Simulation summary

## silicon, Al–Cr defect pair (Al<sub>Si</sub>–Cr<sub>i</sub>), charge 0, spin 5/2, about C3v symmetry, nucleus: Si with 4 Si at 2.32 to 2.36 Å, 4.83 Å from the atom with the most spin, mean of 3 alike
PBEsol on HSE06 geometries results
Voronoi spin population of the atom: 0.026 electrons